Task: estimate the PBE0-D3(BJ)/SMD//B3LYP-D4 result for the aqueous cleavage of the Ge-Si bond of Ge(OSiH3)3-SiH3 (a cluster model of SiGe under its native oxide) by HF (3 further explicit waters, etchant at 1 mol/L, a second alternative to the lowest path found, associative path) (remark: this method missed its lab check; ωB97M-V's barriers for Ge and SiGe are far above those from measured etch rates).
Answer: overall free-energy barrier ΔG‡ (25 °C, largest climb from the reactants or any earlier minimum) 196.9 kJ/mol

Task: estimate the ωB97M-V/C-PCM//B3LYP-D4 result for Si-O bond breaking by acid hydrolysis (H3O⁺, aqueous) in the Si(CH3)2(OH)-OSiH3 cluster model of a low-dielectric-constant organosilicate (associative pathway, 3 additional explicit waters, etchant concentration 1 mol/L) (remark: this method missed its lab check; probably too high, as the hydronium must stay beside the bond).
Answer: overall free-energy barrier ΔG‡ (25 °C, largest climb from the reactants or any earlier minimum) 99.6 kJ/mol and log10 of the pseudo-first-order Eyring rate constant per bond in s⁻¹ at 25 °C and 1 mol/L etchant -4.7

Task: estimate the ωB97M-V/C-PCM//B3LYP-D4 result for the aqueous oxidation of the Si-Si bond of SiH-Si across the dimer of a nine-atom cage cut from Si(100) and capped with H (a cluster model of silicon) by peracetic acid (3 further explicit waters, etchant at 1 mol/L, one-step oxidation) (remark: this method missed its lab check).
Answer: overall free-energy barrier ΔG‡ (25 °C, largest climb from the reactants or any earlier minimum) 126.5 kJ/mol and log10 of the pseudo-first-order Eyring rate constant per bond in s⁻¹ at 25 °C and 1 mol/L etchant -9.4

Q: What does ωB97M-V/C-PCM//B3LYP-D4 give for the aqueous cleavage of the Si-N bond of Si(NHSiH3)2F-NHSiH3 (a cluster model of silicon nitride) by HCl (3 further explicit waters, etchant at 1 mol/L, its parts already together, associative path) (remark: this method missed its lab check; ωB97M-V's Si-N barriers are far below those from measured etch rates)?
A: The Δ‡G at 25 °C (greatest increase from the reactants or any preceding local minimum, counting those off the path) is 83.0 kJ/mol and the log10 of the Eyring rate constant per bond (s⁻¹) at 25 °C and 1 M preassociated etchant is -1.7.

Task: estimate the LC-ωPBE-D3(BJ)/SMD//B3LYP-D4 result for the aqueous cleavage of the Si-N bond of Si(NH2)2-NH in the ring Si(NH2)2NH(SiH2NH) (a cluster model of silicon nitride) by HF (3 further explicit waters, etchant at 1 mol/L, associative path) (remark: this method missed its lab check; probably overstates the barrier, as another protonated group would leave first; ωB97M-V's Si-N barriers are far below those from measured etch rates).
Answer: overall free-energy barrier ΔG‡ (25 °C, largest climb from the reactants or any earlier minimum) 17.9 kJ/mol and log10 of the pseudo-first-order Eyring rate constant per bond in s⁻¹ at 25 °C and 1 mol/L etchant 9.7

Task: estimate the ωB97M-V/SMD//B3LYP-D4 result for V-O bond breaking by H3PO4(aq) in V2O5 modeled as a VO(OH)2-OVO(OH)2 cluster (with 3 extra explicit water molecules and 1 M etchant, route where the new group first attaches to the metal) (remark: this method missed its lab check; the metal has fewer neighbors than in many solids, so may react far more easily than its film; the metal may hold too few waters; ωB97M-V's barriers on metals are below measured ones; forms with a further bridge, which can be much lower, were left out).
Answer: overall free-energy barrier ΔG‡ (25 °C, largest climb from the reactants or any earlier minimum) 49.2 kJ/mol and log10 of the pseudo-first-order Eyring rate constant per bond in s⁻¹ at 25 °C and 1 mol/L etchant 4.2

Task: estimate the ωB97M-V/C-PCM//B3LYP-D4 result for the aqueous-phase scission of the Si-C linkage by HF2⁻ in the Si(OSiH3)2(OH)-CH3 cluster representing an organosilicate low-κ dielectric (associative pathway, 3 additional explicit waters, etchant concentration 1 mol/L) (remark: this method missed its lab check).
Answer: overall free-energy barrier ΔG‡ (25 °C, largest climb from the reactants or any earlier minimum) 167.8 kJ/mol and log10 of the pseudo-first-order Eyring rate constant per bond in s⁻¹ at 25 °C and 1 mol/L etchant -16.6

Q: What does ωB97M-V/C-PCM//B3LYP-D4 give for the aqueous cleavage of the Si-O bond of Si(OH)-O at a corner of the cube Si8O12, whose other corners bear H (a cluster model of SiO2) by OH⁻ (associative pathway, 3 additional explicit waters, etchant concentration 1 mol/L) (remark: this method missed its lab check)?
A: The overall free-energy barrier ΔG‡ (25 °C, largest climb from the reactants or any earlier minimum) is 64.2 kJ/mol and the log10 of the pseudo-first-order Eyring rate constant per bond in s⁻¹ at 25 °C and 1 mol/L etchant is 1.5.

Task: estimate the ωB97M-V/SMD//B3LYP-D4 result for acid hydrolysis of the In–N bond in the InN cluster model In(OH)F(H2O)-NHIn(OH)2(H2O) by aqueous H3O⁺ (hydrolysis reaction, 3 additional explicit waters, etchant concentration 1 mol/L) (remark: this method missed its lab check; the metal has fewer neighbors than in many solids, so may react far more easily than its film; the metal may hold too few waters; ωB97M-V's barriers on metals are below measured ones; forms with a further bridge, which can be much lower, were left out).
Answer: overall free-energy barrier ΔG‡ (25 °C, largest climb from the reactants or any earlier minimum) 75.7 kJ/mol and log10 of the pseudo-first-order Eyring rate constant per bond in s⁻¹ at 25 °C and 1 mol/L etchant -0.5

Q: What does r2SCAN-D4/SMD//B3LYP-D4 give for the aqueous cleavage of the Si-O bond of SiF3-OSi(OSiH3)3 (a cluster model of SiO2) by F⁻ (3 further explicit waters, etchant at 1 mol/L, a second alternative to the lowest path found, associative path) (remark: this method missed its lab check; rough, as a constrained structure stands in for a saddle)?
A: The overall free-energy barrier ΔG‡ (25 °C, largest climb from the reactants or any earlier minimum) is 38.2 kJ/mol.

Task: estimate the r2SCAN-D4/SMD//B3LYP-D4 result for the aqueous cleavage of the Si-N bond of Si(NH2)2F-NHSiH3 (a cluster model of silicon nitride) by HF2⁻ (2 further explicit waters, etchant at 1 mol/L, an alternative to the lowest path found, associative path) (remark: this method missed its lab check; ωB97M-V's Si-N barriers are far below those from measured etch rates).
Answer: overall free-energy barrier ΔG‡ (25 °C, largest climb from the reactants or any earlier minimum) 56.9 kJ/mol

Task: estimate the ωB97M-V/C-PCM//B3LYP-D4 result for the aqueous cleavage of the Si-O bond of Si(OH)3-OAs(OH)2 (a cluster model of arsenic-doped oxide) by water (helped by H3PO4) (associative alternative to the lowest reaction path identified, at 1 M etchant with 3 more explicit waters) (remark: this method missed its lab check).
Answer: overall free-energy barrier ΔG‡ (25 °C, largest climb from the reactants or any earlier minimum) 85.4 kJ/mol

Task: estimate the ωB97M-V/C-PCM//B3LYP-D4 result for the aqueous-phase scission of the Si-C linkage by OH⁻ in the SiF3-CH3 cluster representing an organosilicate low-κ dielectric (associative pathway, 6 additional explicit waters, etchant concentration 1 mol/L) (remark: this method missed its lab check).
Answer: overall free-energy barrier ΔG‡ (25 °C, largest climb from the reactants or any earlier minimum) 140.1 kJ/mol and log10 of the pseudo-first-order Eyring rate constant per bond in s⁻¹ at 25 °C and 1 mol/L etchant -11.8

Task: estimate the r2SCAN-D4/SMD//B3LYP-D4 result for the aqueous oxidation of the Si-H bond of Si(BH3⁻)(SiH3)(OH)-H (a cluster model of silicon with boron) by peracetic acid (one-step oxidation pathway at c_etchant = 1 M, model with 3 additional explicit H₂O) (remark: this method missed its lab check; B3LYP-D4 and ωB97M-V disagree, so the saddle may be misplaced).
Answer: overall free-energy barrier ΔG‡ (25 °C, largest climb from the reactants or any earlier minimum) 45.9 kJ/mol and log10 of the pseudo-first-order Eyring rate constant per bond in s⁻¹ at 25 °C and 1 mol/L etchant 4.8

Q: What does ωB97M-V/C-PCM//B3LYP-D4 give for Y-O bond breaking by H3PO4(aq) in Y2O3 modeled as an Y(OH)2(H2O)-OY(OH)2(H2O) cluster (3 addl. explicit H2O, 1 M etchant, alt. path (not lowest found), ligand association at the metal first) (remark: this method missed its lab check; rough, as a constrained structure stands in for a saddle; the metal has fewer neighbors than in many solids, so may react far more easily than its film; the metal may hold too few waters; ωB97M-V's barriers on metals are below measured ones; forms with a further bridge, which can be much lower, were left out)?
A: The overall free-energy barrier ΔG‡ (25 °C, largest climb from the reactants or any earlier minimum) is 75.6 kJ/mol.

Q: What does LC-ωPBE-D3(BJ)/SMD//B3LYP-D4 give for the aqueous cleavage of the Ge-N bond of Ge(OH)3-NHGeH3 (a cluster model of germanium oxynitride) by F⁻ (associative pathway, 3 additional explicit waters, etchant concentration 1 mol/L) (remark: this method missed its lab check)?
A: The overall free-energy barrier ΔG‡ (25 °C, largest climb from the reactants or any earlier minimum) is 54.8 kJ/mol and the log10 of the pseudo-first-order Eyring rate constant per bond in s⁻¹ at 25 °C and 1 mol/L etchant is 3.2.

Task: estimate the LC-ωPBE-D3(BJ)/SMD//B3LYP-D4 result for Ge-Si bond breaking by HF(aq) in SiGe modeled as a GeH(SiH3)F-SiH3 cluster (associative pathway, 3 additional explicit waters, etchant concentration 1 mol/L) (remark: this method missed its lab check; ωB97M-V's barriers for Ge and SiGe are far above those from measured etch rates).
Answer: overall free-energy barrier ΔG‡ (25 °C, largest climb from the reactants or any earlier minimum) 165.2 kJ/mol and log10 of the pseudo-first-order Eyring rate constant per bond in s⁻¹ at 25 °C and 1 mol/L etchant -16.1

Q: What does r2SCAN-D4/SMD//B3LYP-D4 give for oxidative attack by aqueous H2O2 on the Ge–H bond of the Ge model cluster GeH(GeH3)(OH)-H (one-step oxidation pathway at c_etchant = 1 M, model with 3 additional explicit H₂O) (remark: this method missed its lab check; B3LYP-D4 and ωB97M-V disagree, so the saddle may be misplaced; ωB97M-V's barriers for Ge and SiGe are far above those from measured etch rates)?
A: The overall free-energy barrier ΔG‡ (25 °C, largest climb from the reactants or any earlier minimum) is 81.7 kJ/mol and the log10 of the pseudo-first-order Eyring rate constant per bond in s⁻¹ at 25 °C and 1 mol/L etchant is -1.5.

Q: What does PBE0-D3(BJ)/SMD//B3LYP-D4 give for the aqueous-phase reaction of HF with SiH(SiH3)2-SiH3 (Si cluster model) that breaks the Si-Si bond (3 additional explicit water molecules, 1 M etchant, direct pathway without adduct formation) (remark: this method missed its lab check)?
A: The overall free-energy barrier ΔG‡ (25 °C, largest climb from the reactants or any earlier minimum) is 125.9 kJ/mol and the log10 of the pseudo-first-order Eyring rate constant per bond in s⁻¹ at 25 °C and 1 mol/L etchant is -9.3.

Q: What does r2SCAN-D4/SMD//B3LYP-D4 give for the aqueous oxidation of the Si-P bond of SiH2(OH)-PH2 (a cluster model of phosphorus-doped silicon) by H2O2 (multistep oxidation in 1 M etchant with 3 extra explicit solvent waters) (remark: this method missed its lab check; leaves out a competing branch in which the oxidant splits)?
A: The overall free-energy barrier ΔG‡ (25 °C, largest climb from the reactants or any earlier minimum) is 69.3 kJ/mol and the log10 of the pseudo-first-order Eyring rate constant per bond in s⁻¹ at 25 °C and 1 mol/L etchant is 0.7.

Q: What does ωB97M-V/C-PCM//B3LYP-D4 give for ethylenediamine-promoted hydrolytic cleavage of the Si–N bond of SiF3-N(SiH3)2 (a cluster representing silicon nitride) in water (associative alternative to the lowest reaction path identified, at 1 M etchant with 3 more explicit waters) (remark: this method missed its lab check; ωB97M-V's Si-N barriers are far below those from measured etch rates)?
A: The overall free-energy barrier ΔG‡ (25 °C, largest climb from the reactants or any earlier minimum) is 48.1 kJ/mol.

Q: What does LC-ωPBE-D3(BJ)/SMD//B3LYP-D4 give for the aqueous cleavage of the Si-O bond of SiF3-OB(OH)3⁻ (a cluster model of borosilicate glass) by F⁻ (associative alternative to the lowest reaction path identified, at 1 M etchant with 3 more explicit waters) (remark: this method missed its lab check; continuum solvation is poor at so high a charge)?
A: The overall free-energy barrier ΔG‡ (25 °C, largest climb from the reactants or any earlier minimum) is 51.3 kJ/mol.

Q: What does ωB97M-V/SMD//B3LYP-D4 give for the wet-etch step in which aqueous F⁻ with NH4⁺ cleaves the Si-Si bond of Si(OH)3-SiH3 (cluster model of Si) (associative mechanism, 3 additional explicit waters, preformed etchant complex at 1 mol/L) (remark: this method missed its lab check)?
A: The overall free-energy barrier ΔG‡ (25 °C, largest climb from the reactants or any earlier minimum) is 51.7 kJ/mol and the log10 of the Eyring rate constant per bond (s⁻¹) at 25 °C and 1 M preassociated etchant is 3.7.

Q: What does r2SCAN-D4/SMD//B3LYP-D4 give for Si–N bond cleavage in the silicon oxynitride cluster model Si(OSiH3)3-NHSiH3 by HF in aqueous solution (associative alternative to the lowest reaction path identified, at 1 M etchant with 3 more explicit waters) (remark: this method missed its lab check; ωB97M-V's Si-N barriers are far below those from measured etch rates)?
A: The overall free-energy barrier ΔG‡ (25 °C, largest climb from the reactants or any earlier minimum) is 58.9 kJ/mol.